DFT results

* orthorhombic VIr, uniaxial strain ε = -1.5% along [100]: HSE computed band gap 0.00 eV
* CaMg2AsP in P3m1, 3 + 3 superlattice: HSE computed band gap 1.99 eV